First-principles data

At the r2SCAN+D3(BJ)-ATM level, Ge3 Nb5 (space group I4/mcm, no. 140) (+1% equibiaxial strain in (100), other strain components zero) shows a density of states within about 0.4 eV of the Fermi energy of 0.424 states/eV per atom. At the optPBE-vdW level, InSb4Se7 (space group P-3m1) (on the lattice of InSb4Te7) shows a density of states within about 0.4 eV of the Fermi energy of 0.281 states/eV per atom. According to LDA, Nb10 W1 (space group C2/m, no. 12) has a density of states within about 0.4 eV of the Fermi energy of 1.319 states/eV per atom. At the rVV10 level, NbWZr2S8 (space group P3m1) shows a density of states within about 0.4 eV of the Fermi energy of 0.364 states/eV per atom.